collision-limit rate theory on ωB97M-V//ωB97X-D3(BJ) predicts that the gas-phase formation of In(OH)2F and HF from In(OH)F2 and H2O by protonolysis (remark: this method missed its lab check on rates; no saddle was found, and the real rate may be far lower) has an upper bound on log10(reaction probability per collision) at 100 °C (high-pressure limit) of -3.9, an upper bound on log10(reaction probability per collision) at 200 °C (high-pressure limit) of -3.2, an upper bound on log10(reaction probability per collision) at 300 °C (high-pressure limit) of -2.8 and an upper bound on log10(reaction probability per collision) at 400 °C (high-pressure limit) of -2.4.
collision-limit rate theory on ωB97M-V//ωB97X-D3(BJ) gives the gas-phase formation of Ru(OH)2(CO)3 and HCl from Ru(OH)Cl(CO)3 and H2O by protonolysis (remark: this method missed its lab check on rates; no saddle was found, and the real rate may be far lower) an upper bound on log10(reaction probability per collision) at 100 °C (high-pressure limit) of -12.9, an upper bound on log10(reaction probability per collision) at 200 °C (high-pressure limit) of -10.2, an upper bound on log10(reaction probability per collision) at 300 °C (high-pressure limit) of -8.4 and an upper bound on log10(reaction probability per collision) at 400 °C (high-pressure limit) of -7.2.
collision-limit rate theory on ωB97M-V//ωB97X-D3(BJ) predicts that the gas-phase formation of WH4Br and BH2Br from WH3Br2 and BH3 via ligand exchange (remark: not checked against measurements; no saddle was found, and the real rate may be far lower; one step's saddle wasn't found in DFT; the pair may be trapped as a complex; strong spin-orbit coupling is left out) has an upper bound on log10(reaction probability per collision) at 100 °C (high-pressure limit) of -8.6, an upper bound on log10(reaction probability per collision) at 200 °C (high-pressure limit) of -6.6, an upper bound on log10(reaction probability per collision) at 300 °C (high-pressure limit) of -5.3 and an upper bound on log10(reaction probability per collision) at 400 °C (high-pressure limit) of -4.4.
collision-limit rate theory on ωB97M-V//ωB97X-D3(BJ) gives the gas-phase formation of Ti(C2H5)2F2 and Zn(C2H5)F from Ti(C2H5)F3 and Zn(C2H5)2 via ligand exchange (remark: not checked against measurements; no saddle was found, and the real rate may be far lower) an upper bound on log10(reaction probability per collision) at 100 °C (high-pressure limit) of -12.7, an upper bound on log10(reaction probability per collision) at 200 °C (high-pressure limit) of -10.0, an upper bound on log10(reaction probability per collision) at 300 °C (high-pressure limit) of -8.3 and an upper bound on log10(reaction probability per collision) at 400 °C (high-pressure limit) of -7.0.
collision-limit rate theory on ωB97M-V//ωB97X-D3(BJ) predicts that the gas-phase protolysis IrCl(CO)3 + CH3CH(CH3)OH → Ir(CH3CH(CH3)O)(CO)3 + HCl (remark: this method missed its lab check on rates; no saddle was found, and the real rate may be far lower) has an upper bound on log10(reaction probability per collision) at 100 °C (high-pressure limit) of -13.8, an upper bound on log10(reaction probability per collision) at 200 °C (high-pressure limit) of -11.3, an upper bound on log10(reaction probability per collision) at 300 °C (high-pressure limit) of -9.6 and an upper bound on log10(reaction probability per collision) at 400 °C (high-pressure limit) of -8.4.